DFT results

formula  space group  method  Zr spin magnetic moment m_s [Bohr magnetons]
ZrCl3  P63/mcm  r²SCAN+D3  0.10